Calculations on a surface Ga atom (bonded to 3 O, and to F of the adsorbate; 0.1 Å above the adsorbate-free surface's top heavy atom) beside reacted WF6 (split into F5W (on Ga and O) and F (on Ga)) on bare (010) face of beta-Ga₂O₃ (surface concentration Γ = 0.73 nm⁻²) with r2SCAN ΔSCF on r2SCAN+rVV10 geometries (remark: its lab check passed, but had no case like this; the surface is metastable, as it has a lower form; its calibration, in a metal, may not carry over; other products may be lower) yield a BE(Ga 2p3/2) relative to E_vac of the surface prior to adsorption (single-line experimental calibration) of 1122.49 eV. With HSE06 ΔSCF on r2SCAN+rVV10 geometries, we obtain for a surface Ga atom (bonded to 3 N, and to F of the adsorbate; 0.1 Å above the adsorbate-free surface's top heavy atom) beside reacted NF3 (split into N2 (with N from the slab, on Ga) and 3 × F (on Ga)) on bare GaN (101̄0) substrate (surface concentration Γ = 1.01 nm⁻²) (remark: its lab check passed, but had no case like this; its calibration, in a metal, may not carry over; other products may be lower) a BE(Ga 2p3/2) relative to E_vac of the surface prior to adsorption (single-line experimental calibration) of 1121.28 eV.